DFT results

Calculations on GeSi2O6 (C222) (+1% uniaxial strain along [001]) with PBE (remark: doubtful) yield a minimum first-shell distance around Ge of 1.760 Å and a longest Ge–X distance (X = first-shell neighbor) of 1.760 Å. With PBEsol, we obtain for PdPtGeSi (Pm) a minimum first-shell distance around Ge of 2.483 Å and a longest Ge–X distance (X = first-shell neighbor) of 2.932 Å. Calculations on Ge3Si3N8 (P-6) (-3% biaxial strain in the (0001) plane) with PBEsol (remark: doubtful) yield a minimum first-shell distance around Ge of 1.798 Å and a longest Ge–X distance (X = first-shell neighbor) of 1.828 Å. Calculations on Ge4SSe3 (Pm) with rev-vdW-DF2 yield a minimum first-shell distance around Ge of 2.433 Å and a longest Ge–X distance (X = first-shell neighbor) of 2.600 Å.